With r²SCAN+D3(BJ)-ATM, we obtain for cubic IrRbKCsH6 (F-43m) a volume per atom of 16 Å³ per atom.